DFT results

[HSE06] TiSSe, nanosheet, same cell size and shape as HfSSe (remark: doubtful): conduction band minimum below the vacuum level = 5.0 eV
[PBE] rhombohedral MgCr4S8 [R3m]: ΔH_f = -0.7 eV atom⁻¹
[PBEsol] CuMnP [P-62m]: unit-cell edge length a = 5.967 Å, unit-cell parameter c = 3.314 Å, calculated density = 7.287 g/cm^3, mean nearest-neighbor separation = 2.264 Å
[PBEsol] HfZr2TiO8 [C222]: maximum first-shell Zr–neighbour separation r_max = 2.164 Å
[LDA] monoclinic Nb2TiWO8 [Cm]: density of states N(E) averaged over approximately E_F ± 0.4 eV = 0.327 states/eV per atom
[PW91] cubic ZrS2 [Fm-3m]: mean atomic volume = 20 A^3/atom
[PBE] hexagonal ordered Sn0.5Si0.5O2 [P63], -3% biaxial (0001) strain at constant perpendicular cell length: mean nearest-neighbor separation = 1.683 Å, shortest O nearest-neighbour distance = 1.620 Å, maximum first-shell O–neighbour separation r_max = 1.647 Å
[MS2] Pb4S3Se [R-3m], at 6 GPa: calculated min. direct gap = 0.185 eV
[PBE+D3(BJ)] trigonal MoReS2Se2 [P3m1], at 3 gigapascals: density of states N(E) averaged over approximately E_F ± 0.2 eV = 0.428 states/eV per atom
[vdW-DF-C09] tetragonal Pb2MnCuO4 [P4/mmm]: magnetic moment = 0.0 μB per atom
[SevenNet-0 (machine-learned potential)] HfNb2GeO8 [Cm] (remark: without LO-TO splitting): highest Γ-point phonon frequency = 859 cm^-1
[PBEsol+U] orthorhombic HCoO2 [Pmn21], same cell size and shape as HFeO2: calculated min. direct gap = 1.182 eV